Relaxed structures from a DFT study of the reaction SiHCl3* → SiCl3* + H* on Si-terminated tetragonal MoSi2(112) precovered with 4.0 N(CH3)2 per nm²

They can include metastable forms and reference structures, such as a clean host or a free molecule. Learned potentials proposed many of the starting structures, and made any amorphous part.

A slab (C10H30Mo24N5Si60), relaxed in rev-vdW-DF2 with the first 48 atoms held:
129
Lattice="12.8556 0 0 -3.222 9.6417 0 0 0 27.5" pbc="T T F"
Si 3.178 3.18 6
Si 9.606 3.18 6
Si -0.039 6.394 6
Si 6.389 6.394 6
Si 3.172 9.608 6
Si 9.6 9.608 6
Si 5.609 2.397 6.673
Si 12.036 2.397 6.673
Si 2.392 5.611 6.673
Si 8.82 5.611 6.673
Si -0.825 8.825 6.673
Si 5.603 8.825 6.673
Mo 1.581 1.583 7.321
Mo 8.009 1.583 7.321
Mo 4.793 4.797 7.321
Mo 11.22 4.797 7.321
Mo 1.576 8.011 7.321
Mo 8.004 8.011 7.321
Si 3.982 0.769 7.968
Si 10.41 0.769 7.968
Si 0.765 3.983 7.968
Si 7.193 3.983 7.968
Si 3.977 7.197 7.968
Si 10.404 7.197 7.968
Si 3.196 3.199 8.641
Si 9.624 3.199 8.641
Si -0.02 6.413 8.641
Si 6.407 6.413 8.641
Si 3.191 9.627 8.641
Si 9.619 9.627 8.641
Mo 5.597 2.385 9.289
Mo 12.024 2.385 9.289
Mo 2.38 5.599 9.289
Mo 8.808 5.599 9.289
Mo -0.836 8.813 9.289
Mo 5.591 8.813 9.289
Si 1.57 1.571 9.937
Si 7.997 1.571 9.937
Si 4.781 4.785 9.937
Si 11.209 4.785 9.937
Si 1.564 7.999 9.937
Si 7.992 7.999 9.937
Si 4 0.787 10.609
Si 10.428 0.787 10.609
Si 0.784 4.001 10.609
Si 7.212 4.001 10.609
Si 3.995 7.215 10.609
Si 10.423 7.215 10.609
Mo 9.624 3.192 11.248
Mo 6.401 6.412 11.237
Mo 3.192 9.624 11.247
Mo 3.198 3.198 11.254
Mo -0.019 6.412 11.258
Mo 9.615 9.63 11.264
Si 5.618 8.831 11.84
Si 5.62 2.393 11.865
Si 12.035 2.411 11.873
Si 2.389 5.616 11.863
Si 8.834 5.618 11.862
Si -0.823 8.832 11.876
Si 7.988 1.587 12.749
Si 4.786 4.79 12.734
Si 1.575 8.002 12.747
Si 1.589 1.577 12.761
Si 11.209 4.782 12.799
Si 8.004 8.005 12.755
Mo 4.017 0.794 13.133
Mo 7.223 4.024 13.122
Mo 4.008 7.222 13.143
Mo 10.422 7.216 13.134
Mo 10.439 0.804 13.156
Mo 0.806 4.013 13.153
Si 3.187 3.147 13.836
Si 9.577 3.173 13.834
Si -0.044 6.371 13.837
Si 6.368 6.383 13.806
Si 3.128 9.604 13.845
Si 9.633 9.589 13.847
Si 5.601 8.902 14.285
Si -0.682 2.384 14.495
Si 5.629 2.549 14.467
Si 2.541 5.581 14.487
Si 8.783 5.742 14.486
Si -0.645 8.747 14.504
N 5.78 2.372 16.204
N 11.932 2.421 16.235
H 7.872 2.662 16.178
N 2.659 5.536 16.223
N 8.618 5.886 16.213
H -0.765 4.527 16.282
H 3.897 7.234 16.319
N -0.653 8.775 16.26
H 1.453 0.926 16.366
H 1.522 3.772 16.442
H 6.776 4.858 16.371
H 10.346 7.072 16.352
H 11.527 0.362 16.472
H 3.762 1.89 16.525
H 0.604 7.094 16.476
H 7.354 1.052 16.759
C 7.103 2.136 16.763
C -1.236 3.707 16.847
C 11.281 1.326 16.938
H 10.175 1.43 16.929
H 10.524 3.891 16.856
C 1.813 0.114 17.015
H 4.904 0.599 16.985
C 4.748 1.699 16.968
C 7.451 5.48 16.975
C 3.491 6.455 16.98
C 9.521 6.715 16.985
C 2.085 4.492 17.053
C 0.043 7.813 17.091
H 6.886 6.37 17.323
H 8.991 7.599 17.395
H 4.338 5.921 17.454
H -2.291 9.298 17.504
H 2.881 3.947 17.597
H -0.656 7.247 17.74
H 2.433 0.563 17.814
H 7.149 2.49 17.809
H 1.398 4.921 17.809
H 9.943 6.155 17.843
H 2.908 6.945 17.783
H 0.77 8.321 17.757
H -0.872 3.74 17.89
H 7.747 4.903 17.871
H 11.615 1.304 17.991
H 4.744 2.064 18.012
